Calculated properties

Rb2LiAlH6 [Fm-3m, #225] was studied in DFT (r2SCAN), where its lowest photon energy hν with α ≥ 10 μm⁻¹ equals 5.389 eV, its reflectivity at 589 nm equals 9.598 %, its index of refraction at 589 nm equals 1.898, its extinction coefficient at 589 nm equals 0.000, its index of refraction at 193 nm equals 2.354 and its extinction coefficient at 193 nm equals 1.672.
Ag3Ni2F7 [I4/mmm, #139] (pressurized to 16 GPa) was studied in DFT (r2SCAN), where its lowest photon energy hν with α ≥ 10 μm⁻¹ equals 4.005 eV, its reflectivity at 589 nm equals 8.276 %, its index of refraction at 589 nm equals 1.808, its extinction coefficient at 589 nm equals 0.005, its index of refraction at 193 nm equals 1.867 and its extinction coefficient at 193 nm equals 0.337.
Within DFT (r2SCAN), CdBeZn2S4 [I-42m] is found to have a lowest photon energy hν with α ≥ 10 μm⁻¹ of 4.112 eV, a reflectivity at 589 nm of 18.09 %, an index of refraction at 589 nm of 2.481, an extinction coefficient at 589 nm of 0.000, an index of refraction at 193 nm of 3.012 and an extinction coefficient at 193 nm of 1.751.
As measured, unstrained HgSe (F-43m) has a refractive index of 3.46 (at 589 nm). cinnabar-type mercury selenide (sheared by +1.2% between the [11-20] and [1-100] axes) was studied in GW (G₀W₀@HSE06), where its lowest photon energy hν with α ≥ 10 μm⁻¹ equals 2.909 eV, its reflectivity at 589 nm equals 29.97 %, its index of refraction at 589 nm equals 3.413, its extinction coefficient at 589 nm equals 0.140, its index of refraction at 193 nm equals 1.472 and its extinction coefficient at 193 nm equals 2.132.
silver tetracyanoborate [P-43m, #215] ((001) in-plane biaxial strain of +1.6%) was studied in GAM, where its lowest photon energy hν with α ≥ 10 μm⁻¹ equals 4.725 eV, its reflectivity at 589 nm equals 6.246 %, its index of refraction at 589 nm equals 1.666, its extinction coefficient at 589 nm equals 0.000, its index of refraction at 193 nm equals 2.013 and its extinction coefficient at 193 nm equals 0.015.
Within DFT (r2SCAN), Sc2VAsO8 [Amm2, #38] ((001) in-plane biaxial strain of +1.5%) is found to have a lowest photon energy hν with α ≥ 10 μm⁻¹ of 4.074 eV, a reflectivity at 589 nm of 12.62 %, an index of refraction at 589 nm of 2.102, an extinction coefficient at 589 nm of 0.000, an index of refraction at 193 nm of 2.122 and an extinction coefficient at 193 nm of 1.040.
SbTeBr [P3m1, #156] was studied in DD-RSH-CAM, where its lowest photon energy hν with α ≥ 10 μm⁻¹ equals 1.988 eV, its reflectivity at 589 nm equals 38.98 %, its index of refraction at 589 nm equals 4.236, its extinction coefficient at 589 nm equals 0.596, its index of refraction at 193 nm equals 0.780 and its extinction coefficient at 193 nm equals 1.731.
FrKAlAgCl6 [F-43m] was studied in DFT (r2SCAN), where its lowest photon energy hν with α ≥ 10 μm⁻¹ equals 5.455 eV, its reflectivity at 589 nm equals 8.885 %, its index of refraction at 589 nm equals 1.849, its extinction coefficient at 589 nm equals 0.000, its index of refraction at 193 nm equals 2.148 and its extinction coefficient at 193 nm equals 0.479.
When SnS2 (P-3m1) at ambient pressure is measured, the refractive index is 2.85 (at 589 nm, middle principal value). Within rev-vdW-DF2, 4H-SnS2 [P63mc] (at 6 GPa) is found to have a lowest photon energy hν with α ≥ 10 μm⁻¹ of 1.981 eV, a reflectivity at 589 nm of 39.28 %, an index of refraction at 589 nm of 4.222, an extinction coefficient at 589 nm of 0.739, an index of refraction at 193 nm of 1.909 and an extinction coefficient at 193 nm of 2.687.
RbAlSe2O8 [P-3m1, #164] (pressurized to 8 GPa) was studied in RS-DDH, where its lowest photon energy hν with α ≥ 10 μm⁻¹ equals 8.379 eV, its reflectivity at 589 nm equals 5.377 %, its index of refraction at 589 nm equals 1.604, its extinction coefficient at 589 nm equals 0.000, its index of refraction at 193 nm equals 1.728 and its extinction coefficient at 193 nm equals 0.000.
Within HSEsol, Ba2SnO2Te2 [P2_1/m, #11] is found to have a lowest photon energy hν with α ≥ 10 μm⁻¹ of 3.156 eV, a reflectivity at 589 nm of 16.76 %, an index of refraction at 589 nm of 2.386, an extinction coefficient at 589 nm of 0.006, an index of refraction at 193 nm of 1.686 and an extinction coefficient at 193 nm of 1.602.
CaPbC2O6 [R-3, #148] was studied in PBE0-1/3, where its lowest photon energy hν with α ≥ 10 μm⁻¹ equals 7.272 eV, its reflectivity at 589 nm equals 6.680 %, its index of refraction at 589 nm equals 1.697, its extinction coefficient at 589 nm equals 0.000, its index of refraction at 193 nm equals 1.993 and its extinction coefficient at 193 nm equals 0.000.